Computed values

HSE06 gives normal spinel magnesium gallate a minimum direct CB1–CB2 splitting near the CBM (HSE06, up to 5 eV) of 2.88 eV.
Measurements on GeSe2 (amorphous) find an optical gap of 2.2 eV (optical absorption). r2SCAN+rVV10 gives germanium diselenide (GeSe2) (space group Fdd2, orthorhombic) a computed band gap of 1.80 eV.
r2SCAN+rVV10 predicts that the (10-12) facet of CdNa2S2 (space group P3m1, trigonal) has a γ_surf of 0.46 J/m2.
HSE06, as a correction to r2SCAN+rVV10 predicts that the (110) facet of chalcopyrite copper gallium sulfide has an ionization energy I from DFT-HSE06 of 6.02 eV and an EA (HSE06, most stable surface) of 3.69 eV.
RPBE gives the (101) surface of ScPtSi (space group Pnma) an energy of adsorption of CO (GGA-RPBE) of -1.10 eV, a DFT (RPBE) adsorption energy for F* of -1.86 eV and a RPBE adsorption energy difference (CO minus F) of 0.76 eV.
r2SCAN gives the (001) surface of Zr15TaO32 (space group I222) a γ_surf of 1.36 J/m2.
r2SCAN gives Cd4ThBa (space group P6/mmm, hexagonal) a specific surface energy of the easiest face in its most favourable termination of 0.44 J/m2.
r2SCAN predicts that the (20-1) facet of Co3Ge4 (space group C2/m, monoclinic) has a γ_surf of 1.37 J/m2.
r2SCAN+rVV10 predicts that Sc7AsS5 (space group Cmcm, orthorhombic) has a computed band gap of 0.00 eV.
r2SCAN predicts that Cu2ZnSiSe2S2 (space group C2) has a computed smallest direct gap of 1.59 eV.
RPBE gives the (110) surface of LaNi4In6 (space group I-42m) a DFT (RPBE) adsorption energy for H* of -0.49 eV, an energy of adsorption of OH (GGA-RPBE) of -1.13 eV and an E_ads(H) − E_ads(OH) (RPBE) of 0.64 eV.
r2SCAN predicts that the (310) surface of MoRu2 (space group Cmcm) has a work function φ of 4.51 eV.
r2SCAN+rVV10 predicts that CuBiSb14Te24 (space group Cm, monoclinic) has a G-modulus of 15 GPa and a Young's modulus of elasticity of 39 GPa.
RPBE predicts that the (10-10) facet of Mo4Hf9Ge (space group P6_3/mmc, hexagonal) has a DFT (RPBE) adsorption energy for O* of -3.25 eV.
r2SCAN gives VZrSi (space group I4/mmm, tetragonal) a magnetic moment of 0.00 Bohr magnetons per atom.
r2SCAN gives NiBiSe (space group P2_13, cubic) a compression modulus of 89 GPa.
r2SCAN gives the (100) facet of In3Ni2Sr3 (space group C2/m, monoclinic) (remark: on the first side of (100), with the saddle 0.51 eV below the gas) an Ea(H2O(g) dissociative adsorption, r2SCAN) of 0.00 eV.
r2SCAN predicts that Ru5MnCa24O36 (space group P-3, trigonal) has a magnetic moment of 0.02 Bohr magnetons per atom.
r2SCAN gives the (101) facet of AlOsCo4 (space group C2/m, monoclinic) a work function φ of 4.92 eV.
r2SCANh gives Ga12In8YLa11O48 (space group F222, orthorhombic) an average volume per atom of 13.4 Å3/atom.
r2SCAN+U gives the (10-1) facet of BiNiO5As (space group P-1, triclinic) a γ_surf of 0.70 J/m2.
HSE06 predicts that Nb8CuLi23O32 (space group Cm, monoclinic) has a computed fundamental gap including spin–orbit effects of 3.28 eV, a crystallographic density Dx of 4.13 g/cm³ and a ΔE vs. competing phases of 14 meV per atom.
r2SCANh predicts that InAg16B15Se32 (space group I-4, tetragonal) has a magnetic moment of 0.00 Bohr magnetons per atom.
r2SCAN predicts that the (100) surface of Ti2FeRu4RhB2 (space group P4/mbm) has a γ_surf of 2.59 J/m2.